Q: What does PET-OMat-S (machine-learned potential) give for Ni2Dy2Te (P-6m2)?
A: The bulk modulus is 78 GPa.

Q: What does SevenNet-l3i5 (machine-learned potential) give for YMg2SbO6 (R-3)?
A: The bulk modulus is 134 GPa.

Q: What does PET-OMat-S (machine-learned potential) give for Y3FeSb (Pm-3m)?
A: The bulk modulus is 52 GPa.

Task: estimate the PBEsol result for Nb4CN (C2/m).
Answer: bulk modulus 244 GPa

Q: What does PET-OMat-S (machine-learned potential) give for Cd3Hg2SSe4 (Imm2)?
A: The bulk modulus is 45 GPa.

Q: What does PBEsol give for NaCa2SbO (P4/mmm)?
A: The bulk modulus is 57 GPa.

Task: estimate the r2SCAN result for Al2PdRu (P4/mmm).
Answer: bulk modulus 203 GPa

Q: What does PET-OMAD-S (machine-learned potential) give for Ga2InB2P5 (R3m)?
A: The bulk modulus is 94 GPa.

Q: What does PBEsol give for HgCd3Sb4As3P (R3m)?
A: The bulk modulus is 41 GPa.

Task: estimate the PBEsol result for AlIrFeTa (F-43m).
Answer: bulk modulus 244 GPa

Q: What does PBEsol give for KGaSe2 (I4/mcm)?
A: The bulk modulus is 26 GPa.

Task: estimate the SevenNet-l3i5 (machine-learned potential) result for Al2CuMo (P4/mmm).
Answer: bulk modulus 170 GPa

Q: What does PBEsol give for Zn3Ba (P4/mmm)?
A: The bulk modulus is 36 GPa.

Q: What does SevenNet-l3i5 (machine-learned potential) give for Ti2Ta3CN4 (P3m1)?
A: The bulk modulus is 280 GPa.

Task: estimate the PBEsol result for CdSrOTe (P63mc).
Answer: bulk modulus 47 GPa

Task: estimate the PBEsol result for half-Heusler BiPtLu.
Answer: bulk modulus 104 GPa

Q: What does PET-OMAD-S (machine-learned potential) give for zinc-blende GaN (F-43m) (at 12 GPa)?
A: The bulk modulus is 233 GPa.
As measured, GaN (hexagonal, P63mc) at ambient pressure has a bulk modulus of 188 GPa.

Q: What does PBEsol give for BaSiS3 (C2/m)?
A: The bulk modulus is 35 GPa.

Task: estimate the PBEsol result for Au2K2ICl3 (Cm).
Answer: bulk modulus 6 GPa

Q: What does PBEsol give for La2MnO4 (I4/mmm) (remark: not the ground state)?
A: The bulk modulus is 125 GPa.

Task: estimate the PET-MAD-S 1.6+D3(BJ) (machine-learned potential) result for BiAg5Ba2Se3S3 (Cm).
Answer: bulk modulus 52 GPa

Task: estimate the PET-MAD-S 1.6 (machine-learned potential) result for BaB2SiTe6 (P1).
Answer: bulk modulus 29 GPa

Task: estimate the PBEsol result for CaSr3O4 (Cmmm).
Answer: bulk modulus 98 GPa

Q: What does PBEsol give for ZnRh2Si (P4/mmm)?
A: The bulk modulus is 211 GPa.